First-principles data

Formula & Space group & System & Functional & Remark & Mean electron effective mass [m_e] \\
\hline
hexagonal lanthanum oxide & - & - & GGA-PBEsol & doubtful & 1.35 \\
Bi$_{2}$LuYO$_{8}$ & C2, monoclinic & (1,1) superlattice & HSE & - & 0.36 \\
CuKC$_{2}$ & P4$_{2}$/mmc, tetragonal & - & MS-PBEl & - & 0.44 \\
Sn$_{2}$Mg$_{2}$SbPAs$_{2}$ & P1, triclinic & (2,2) superlattice & HSE & - & 0.10 \\
MgGeAs$_{2}$ (magnesium germanium arsenide) & I$\bar{4}$2d, tetragonal & - & SG4 & - & 0.07 \\
Bi$_{2}$Yb$_{4}$O & I4/mmm, tetragonal & - & GGA-PBEsol & - & 0.11 \\
PbTlSeBr & R3m & - & rev-vdW-DF2 & doubtful & 0.49 \\
CdScCsS$_{3}$ & Cmcm, orthorhombic & - & r²SCAN & - & 1.49 \\
TiZrMg$_{2}$O$_{6}$ & R3, rhombohedral & (2,2) superlattice & MS-B86bl & - & 4.36 \\
Sn$_{2}$In$_{2}$SrBaH$_{2}$ & Pm, monoclinic & (1,1) superlattice & TASK & doubtful & 0.06 \\
chalcopyrite magnesium silicon arsenide & - & - & r²SCAN & - & 0.35 \\
Ca$_{2}$SiGeO$_{6}$ & Fm$\bar{3}$m, cubic & (1,1) superlattice & r²SCAN & - & 0.32 \\
K2Au4AsP & C2 & 3 + 3 superlattice & GGA-PBEsol & doubtful: the gap is so narrow that the bands may be inverted & 0.54 \\
zircon-type LuVO4 & I41/amd & - & r²SCAN & - & 1.18 \\
cubic lanthanum aluminate & Pm$\bar{3}$m, cubic & - & TASK & - & 0.59 \\
KCsCAs$_{2}$ & C2/m, monoclinic & (4,4) superlattice & DFT-LDA & doubtful & 1.29 \\
HfSiC$_{2}$ & Pmc2$_{1}$, orthorhombic & - & r²SCAN & doubtful & 0.75 \\
SnSrN$_{2}$ & I$\bar{4}$2d, tetragonal & - & GLLB-SC & - & 0.29 \\
GaInCu$_{2}$O$_{4}$ & R$\bar{3}$m, rhombohedral & (2,2) superlattice & HSE & - & 0.48 \\
BiLiSrTe$_{3}$ & P2$_{1}$/m, monoclinic & - & r²SCAN & - & 0.23 \\
CoNbSi & F$\bar{4}$3m, cubic & - & GGA-PBEsol & - & 0.21 \\
GaAlRb$_{2}$S$_{4}$ & C2, monoclinic & (1,1) superlattice & GGA-PBEsol & - & 0.39 \\
YS$_{2}$ (yttrium disulfide) & Immm, orthorhombic & - & GGA-PBEsol & doubtful: two programs disagree under PBEsol & 0.53 \\
alpha-silver gallium oxide & - & - & r2SCAN+D4 & - & 0.35 \\
TlRbF$_{2}$ & Amm2, orthorhombic & (1,1) superlattice & rev-vdW-DF2 & - & 0.45 \\
Cu$_{2}$RbCl$_{2}$I & P2$_{1}$/m, monoclinic & - & r²SCAN & - & 0.41 \\
InScO$_{3}$ & R3c, rhombohedral & - & mBJ & - & 0.49 \\
VGd$_{2}$AsO$_{8}$ & Pmma, orthorhombic & (2,2) superlattice & r²SCAN & doubtful & 2.84 \\
Al$_{2}$Te$_{3}$ (aluminum telluride) & I4$_{1}$md, tetragonal & - & GGA-PBEsol & - & 0.36 \\
Mg$_{2}$GeSiN$_{4}$ & I$\bar{4}$, tetragonal & - & optPBE-vdW & - & 0.30 \\
SrLiSbTe3 & P21/m & - & GGA-PBEsol & - & 0.18 \\
MnCuNaTe$_{2}$ & P3m1, trigonal & - & SCAN & doubtful & 2.06 \\